Computed values

We ran rev-vdW-DF2 on monoclinic SnAu$_2$SrBa in C2, no. 5 (remark: doubtful: it includes the strain energy of another functional's geometry) and found that its excess enthalpy over a mechanical mixture of Immm Ba$_2$Au$_2$Sn and Immm Sr$_2$Au$_2$Sn is 10.89 meV atom⁻¹.